- Hf7O44Th14Ti [P1]: r²SCAN calculated band gap E_g 3.85 eV
- anatase-type ZrO2 [I41/amd], no spin: r²SCAN calculated band gap E_g 4.49 eV; vs measured: ZrO2 (phase not stated): band gap 5.8 eV